At the GGA-PBEsol level, a neutral v_O center (site 2 of 2) in Li₄GeO₄ [Cmcm, no. 63] (36-atom cell) shows an avg. 1NN radial relaxation around the defect (+ outward, − inward) of 0.074 Å and a greatest distance moved by any host atom of 0.240 Å.
At the GGA-PBE level, an isolated sheet of BiSb₅Se₆Te₃ shows an average nearest-neighbor distance of 2.891 Å, a distance between the outermost atomic planes of 7.196 Å, a lattice constant a of 7.215 Å, an average nearest-neighbor distance around Bi (CN = 6) of 3.072 Å and an average nearest-neighbor distance around Sb (CN = 6) of 2.999 Å.
According to GGA-PBEsol, a (110) slab of metacinnabar (HgS) (10.4 Å film) has an average nearest-neighbor distance of 2.499 Å, a slab thickness between the outermost nuclei of 8.649 Å and a minimum interatomic distance of 2.468 Å.
According to PBE+D3(BJ), an In_Si center in Ge₅Si [P3m1, no. 156] (1 in 4) (remark: doubtful: it includes the strain energy of another functional's geometry) has an energy of substitution of 0.73 eV.
According to DFT-LDA, a Sb_Te center (site 2 of 4) in PbSn₄SeTe₄ [Fmm2, no. 42] (1 in 12) (remark: doubtful) has a net spin magnetization integrated over the cell of 0.000 μ_B and a largest local magnetic moment (spin contribution) of 0.000 μ_B.
At the WC level, an isolated sheet of 3R-MoSSe [R3m, no. 160] (4 layers) (remark: doubtful) shows a WF of 5.75 eV.
According to r²SCAN, an Al_Sn center (next to 3 Se) in ordered SnS₀.₅Se₀.₅ [Pmn2₁, no. 31] (25% Al) has a calculated HOMO-LUMO gap of 0.000 eV.
At the PBE+D3(BJ) level, an isolated sheet of Ga₃SeS₂ [C2/m, no. 12] (1 layer) shows an ionization potential (IP) of 6.04 eV.
At the DFT-LDA level, a (110) slab of chalcopyrite CuAlSe₂ [I4̄2d, no. 122] (10.0 Å film) shows an electron affinity (EA) of 4.39 eV.
According to GGA-PBEsol, an isolated sheet of BiScSTe₂ [R3m, no. 160] (1 layer) (remark: doubtful) has an ionization potential (IP) of 5.83 eV.
At the r²SCAN level, a (010) slab of Fe₃CoPdNi [Cm, no. 8] (5.4 Å film) shows a WF of 4.63 eV.
According to LAK, SnTiSiO₆ [P1, no. 1] (remark: doubtful: it includes the strain energy of another functional's geometry) has an energy of mixing ΔE_mix (reference states: SnSi₂O₆ and SnTi₂O₆, both in space group C2) of 1.501 meV atom⁻¹.
At the GGA-PBEsol level, a vanadium substitutional on Ti in half-Heusler TiPtSn (1 in 8) shows a lattice constant a of 6.149 Å, a doped-site bond distance d_avg, averaged over the 4 nearest neighbours of 2.656 Å and a relative change in volume per atom of -0.270 %.
At the GGA-PBEsol level, Mg₂Cd₄SeTe₅ [Cm, no. 8] shows a hole eff. mass (directional harmonic avg.) of 0.272 m₀ and an energy of mixing ΔE_mix (reference states: Cd₆SeTe₅ and Mg₆SeTe₅, both in space group Cm) of 4.813 meV atom⁻¹.
According to GGA-PBEsol, SnGeSi₂O₈ [P1, no. 1] has a calculated energy gap of 3.35 eV.
At the WC level, the (100) surface of In2AlSb3 [I-4m2] (4.5 Å film) shows a calculated smallest valence-to-conduction band gap at the same k-point of 1.115 eV.
At the PET-OMat-S (machine-learned potential) level, the (110) surface of MgHfN2 [I-42d] (8.6 Å film) shows a surface formation energy of 1.77 J/m^2.
According to r2SCAN+D3(BJ), an Al_Sn center (next to 3 S and 3 Se) in TiSn₂S₄Se₂ [P3m1, no. 156] (25% Al) has a calculated HOMO-LUMO gap of 0.000 eV.
At the GGA-PBEsol level, Ga₂NAs [P3m1, no. 156] shows a mean atomic volume of 16.6 Å³ per atom.
As measured, bulk AlN (zincblende, F-43m) has a band gap of 5.34 eV. At the GGA-PBE level, a (110) slab of AlN [F4̄3m, no. 216] (9.3 Å film) shows a calculated energy gap of 2.66 eV.
According to GGA-PBE, a (001) film of NiSi (about 8 Å thick, with Ge for the outermost Si) has an electronic density of states near the Fermi level (within about 0.2 eV) of 0.396 states/eV per atom.
According to MACE-MPA-0 (machine-learned potential), spinel ZnGa2O4 [Fd-3m] has a mean atomic volume of 10.8 Å³ per atom.
At the PBE+D3(BJ) level, a neutral Ga vacancy (site 1 of 2) in gamma-GaSe [R3m] (under -1% of biaxial strain in the (0001) plane, 28-atom cell, Ga-rich) shows an energy of formation of 2.55 eV.
According to GGA-PBE, ordered Al₀.₂₅In₀.₇₅P [P4̄3m, no. 215] has a crystal density of 4.134 g/cm3, an average nearest-neighbor distance of 2.470 Å, a lattice constant a of 5.838 Å, an average nearest-neighbor distance around In (CN = 4) of 2.570 Å and an average nearest-neighbor distance around Al (CN = 4) of 2.409 Å.